Computed values

| crystal | space group | system | theory | remark | result |
|---|---|---|---|---|---|
| Au2TiZn2 (0 1 0) | Cmcm | film thickness 8.6 Å | r2SCAN+SOC | - | work function 4.4 eV |
| CuIn2Ni2 | - | (11-20) slab, thickness t ≈ 8 Å (ordered-cell indices) | PBEsol | - | density of states within about 0.2 eV of the Fermi level 0.628 states/eV per atom |
| Al5NbTi2 (1 0 0) | I4/mmm | film thickness 7.8 Å | HSE06 | - | calculated band gap 0.0 eV |
| C3GeSi3Sn | Pm | neutral Sn-on-Ge antisite defect, 32-atom simulation cell | LDA | - | density of states within about 0.4 eV of the Fermi level 0.140 states/eV per atom |
| cubic Nb3Sn | - | - | PBEsol | - | density of states within about 0.4 eV of the Fermi level 1.168 states/eV per atom |
| Ti4Mo3 | Cm | - | EAM (force field) | - | shear modulus (Hill average) 69.53 GPa; Young's modulus (Hill average) 181.7 GPa; Poisson's ratio (Hill average) 0.306; longitudinal speed of sound in a polycrystal 6.037 km/s; transverse speed of sound in a polycrystal 3.190 km/s; elastic Debye temperature 415.9 K |
| In3Mg2Pd4 (11-20) | P-3m1 | film thickness 6.8 Å | vdW-DF2 | - | density of states within about 0.2 eV of the Fermi level 0.413 states/eV per atom |
| ZrSe2I2 | C2/m | sheet, 1 layer | HSE03+SOC | - | calculated band gap 1.8 eV |
| Bi2U (1 0 0) | P4/nmm | film thickness 8.8 Å | PBEsol+SOC | not the ground state; doubtful: the cells may differ in a second way, such as a distortion that only some of them made, so their differences needn't come from the stated change | surface energy 0.9 J/m2 |
| ordered Mg0.4Cd0.6Te | Cm | substitutional vanadium impurity at the Cd site (site 1 of 2), 1/9 substitution | MGGAC | - | net spin moment of the cell 3 μB; largest spin moment on one atom 2.644 μB |
| Al3CuNi2Y3 | - | (10-10) slab, thickness t ≈ 12 Å (ordered-cell indices) | HSE12 | - | density of states within about 0.2 eV of the Fermi level 0.566 states/eV per atom |
| Ba2Rh | P-3m1 | - | PBEsol | without LO-TO splitting | highest zone-center phonon frequency 108 cm-1 |
| Hf2ScNb5C8 | Cmmm | far pair | HSE03 | - | density of states within about 0.4 eV of the Fermi level 0.251 states/eV per atom |
| Mn2Cr3AlSe8 | R-3m | - | HSE12 | - | net magnetic moment 1.4 μB/atom |
| ClHgTe | P-1 | - | r2SCAN+D3(BJ)+SOC | - | calculated band gap 0.9 eV |
| AlIn3P3Sb | Pm | neutral Al-on-Sb antisite defect, 32-atom simulation cell | r2SCAN | - | mean outward shift of the defect site's first shell of neighbours -0.102 Å; largest shift of a host atom 0.426 Å |